Relaxed structures from a DFT study of the reaction Cu(hfac)(cod)* → Cu(hfac)* + cod* on Al-terminated θ-CuAl2(001) precovered with 3.8 CH3 per nm²

They can include metastable forms and reference structures, such as a clean host or a free molecule. Learned potentials proposed many of the starting structures, and made any amorphous part.

A slab (Al80C7Cu30H21), relaxed in rev-vdW-DF2 with the first 60 atoms held:
138
Lattice="13.5152 0 0 0 13.5152 0 0 0 27.5" pbc="T T F"
Al 2.275 0.068 6
Al 5.474 0.428 6
Al 13.447 2.275 6
Al 3.131 2.635 6
Al 7.681 2.771 6
Al 10.88 3.131 6
Al 5.338 4.978 6
Al 8.537 5.338 6
Al 13.087 5.474 6
Al 2.771 5.834 6
Al 10.744 7.681 6
Al 0.428 8.041 6
Al 4.978 8.177 6
Al 8.177 8.537 6
Al 2.635 10.384 6
Al 5.834 10.744 6
Al 10.384 10.88 6
Al 0.068 11.24 6
Al 8.041 13.087 6
Al 11.24 13.447 6
Cu 0 0 7.218
Cu 9.461 1.352 7.218
Cu 5.406 2.703 7.218
Cu 1.352 4.055 7.218
Cu 10.812 5.406 7.218
Cu 6.758 6.758 7.218
Cu 2.703 8.109 7.218
Cu 12.164 9.461 7.218
Cu 8.109 10.812 7.218
Cu 4.055 12.164 7.218
Al 3.987 0.924 8.435
Al 7.186 1.284 8.435
Al 11.736 1.419 8.435
Al 1.419 1.779 8.435
Al 9.393 3.627 8.435
Al 12.591 3.987 8.435
Al 3.627 4.122 8.435
Al 6.826 4.482 8.435
Al 1.284 6.33 8.435
Al 4.482 6.69 8.435
Al 9.033 6.826 8.435
Al 12.232 7.186 8.435
Al 6.69 9.033 8.435
Al 9.889 9.393 8.435
Al 0.924 9.529 8.435
Al 4.122 9.889 8.435
Al 12.096 11.736 8.435
Al 1.779 12.096 8.435
Al 6.33 12.232 8.435
Al 9.529 12.591 8.435
Cu 0 0 9.653
Cu 9.461 1.352 9.653
Cu 5.406 2.703 9.653
Cu 1.352 4.055 9.653
Cu 10.812 5.406 9.653
Cu 6.758 6.758 9.653
Cu 2.703 8.109 9.653
Cu 12.164 9.461 9.653
Cu 8.109 10.812 9.653
Cu 4.055 12.164 9.653
Al 13.361 2.282 10.729
Al 3.122 2.579 10.775
Al 7.692 2.731 10.826
Al 5.348 4.968 10.819
Al 8.554 5.297 10.796
Al 13.077 5.504 10.81
Al 2.815 5.833 10.785
Al 10.731 7.693 10.767
Al 0.429 8.083 10.839
Al 4.994 8.234 10.776
Al 8.221 8.536 10.763
Al 0.112 11.219 10.841
Al 2.265 0.004 10.855
Al 5.524 0.415 10.854
Al 10.819 3.13 10.867
Al 2.599 10.401 10.856
Al 5.855 10.816 10.864
Al 10.376 10.862 10.879
Al 8.015 13.114 10.865
Al 11.245 13.483 10.889
Cu 5.459 2.711 12.122
Cu 1.35 4.061 12.085
Cu 10.788 5.362 12.118
Cu 6.787 6.738 12.099
Cu 2.659 8.108 12.133
Cu 12.16 9.451 12.143
Cu 0.009 13.508 12.133
Cu 9.477 1.385 12.192
Cu 8.112 10.811 12.153
Cu 4.065 12.168 12.183
Al 3.939 1.04 13.021
Al 1.381 1.851 13.046
Al 12.546 3.71 12.955
Al 7.092 4.484 12.977
Al 1.19 6.279 13.023
Al 9.137 7.069 12.988
Al 4.181 9.78 13.019
Al 12.053 11.74 13.013
Al 9.576 12.585 13.043
Al 3.642 4.162 13.066
Al 4.488 6.651 13.067
Al 12.162 7.13 13.067
Al 6.723 8.947 13.061
Al 7.394 1.836 13.472
Al 0.704 8.966 13.495
Al 9.982 9.643 13.547
Al 6.162 11.632 13.526
Al 1.958 12.687 13.508
Al 11.693 1.135 13.562
Al 9.694 3.6 13.559
C 7.136 1.533 15.42
C 11.706 0.79 15.537
C 9.985 3.834 15.528
C 0.868 9.222 15.458
C 10.061 9.845 15.536
C 6.277 11.828 15.502
C 1.828 12.446 15.477
H 6.161 1.088 15.656
H 11.035 4.039 15.783
H 9.381 4.7 15.849
H 1.814 9.695 15.754
H 0.892 11.969 15.796
H 7.243 12.229 15.838
H 12.263 13.388 15.784
H 10.686 0.686 15.94
H 7.923 0.906 15.866
H 7.179 2.524 15.899
H 0.833 8.22 15.915
H 0.036 9.811 15.872
H 9.037 9.849 15.944
H 6.16 10.821 15.934
H 10.565 10.763 15.876
H 2.671 11.861 15.875
H 5.475 12.463 15.905
H 1.866 13.449 15.931
H 10.59 8.98 15.972
H 12.188 1.632 16.06
H 9.655 2.959 16.107
